With r2SCAN meta-GGA, we obtain for 6H-zinc(II) selenide in P6_3mc, hexagonal an average phonon frequency of the Zn atoms of 146 1/cm and an average phonon frequency of the Se atoms of 162 1/cm.
With r2SCAN with spin–orbit coupling, we obtain for free carriers (electrons) in chalcopyrite zinc tin phosphide in I-42d, tetragonal a thermoelectric power at 600 K and a carrier density of 1e+18 cm⁻³ of -430 μV/K, a thermoelectric power at 600 K and a carrier density of 1e+19 cm⁻³ of -280 μV/K, a thermoelectric power at 600 K and a carrier density of 1e+20 cm⁻³ of -194 μV/K and a thermoelectric power at 600 K and a carrier density of 1e+21 cm⁻³ of -99 μV/K.
Calculations on Mn(AsF6)2 (manganese(II) hexafluoroarsenate) in P-1, triclinic with r2SCAN+U+rVV10 yield a phonon cut-off frequency ν_max of 786 1/cm, a frequency of the highest longitudinal optical (LO) mode at the Γ point of 786 1/cm, a phonon band centre of 342 1/cm, a Debye temp. (from avg. phonon frequency) of 657 K, a width of the largest phonon bandgap of 78 1/cm and a zero-point energy (ZPE) of 63.7 meV/atom.
Calculations on free carriers (electrons) in monoclinic beta-molybdic oxide with HSE06 with spin–orbit coupling yield a thermoelectric power at 900 K and a carrier density of 1e+18 cm⁻³ of -730 μV/K, a thermoelectric power at 900 K and a carrier density of 1e+19 cm⁻³ of -532 μV/K, a thermoelectric power at 900 K and a carrier density of 1e+20 cm⁻³ of -334 μV/K and a thermoelectric power at 900 K and a carrier density of 1e+21 cm⁻³ of -140 μV/K.
Calculations on Cd2SeS in I-42d, tetragonal with r2SCAN and r2SCAN+rVV10 (remark: signs depend on the cell's orientation) yield a linear EO (Pockels) coefficient r41 of 3.52 pm/V and a linear EO (Pockels) coefficient r63 of 3.50 pm/V.
Calculations on LiNbO3-type ZnSnO3 in R3c with r2SCAN meta-GGA yield a one-dimensional rms displacement of Zn atoms at 0 K of 0.043 Å, a one-dimensional rms displacement of Sn atoms at 0 K of 0.030 Å and a one-dimensional rms displacement of O atoms at 0 K of 0.054 Å.
Calculations on KNd(SO4)2 in P-1, triclinic (temperature: 300 K) with r2SCAN meta-GGA yield a cubic force at classical thermal amplitudes (% of harmonic) of 13, a Γ_4ph as a percentage of Γ_total for heat-carrying phonons of 21 and a coherence contribution to lattice thermal conductivity in percent of 38.
With r2SCAN meta-GGA, we obtain for ZnGa2O4 (zinc gallate) in Imma, orthorhombic a highest polar LO phonon frequency of 722 1/cm.
Calculations on Mg3Si9B36C in R3m with r2SCAN meta-GGA yield a largest squared electromechanical coupling factor for thickness-shear vibration of 0.7 %, a thin-film piezo coefficient e31f (max.) of 0.12 C/m² and a max. energy harvesting FoM of 0.07 GPa.
Calculations on MgNi2Sn in Fm-3m with PBEsol with spin–orbit coupling yield a λ of 0.31, a partial λ of the lowest three phonon branches relative to λ_tot of 54 %, a Tc of 0.00 K, a Tc (anisotropic) of 0.00 K, an electronic heat capacity coefficient renormalised by electron-phonon coupling of 6.0 mJ/(K² mol of formula units) and a spin-summed density of states at the Fermi energy of 0.48 per eV per atom.
Calculations on HfTi3N4 in Cmmm with r2SCAN meta-GGA yield a plasma frequency of 7.0 eV, an rms Fermi velocity √⟨v_F²⟩ of 0.68 ×10⁶ m/s, a spin-summed density of states at the Fermi energy of 0.41 per eV per atom, a λ of 0.82, an electron–phonon transport coupling constant λtr of 1.07 and an energy below which phonons contribute 50% of the transport coupling constant λtr of 26 meV.
Calculations on Zn2InTaN4 in Pmn21 with r2SCAN meta-GGA yield a phonon cut-off frequency ν_max of 823 1/cm, a phonon band centre of 354 1/cm, a Debye temp. (from avg. phonon frequency) of 679 K, a width of the largest phonon bandgap of 146 1/cm, a zero-point energy (ZPE) of 65.9 meV/atom and a mass-specific isochoric heat capacity at 298 K of 0.315 J/(g K).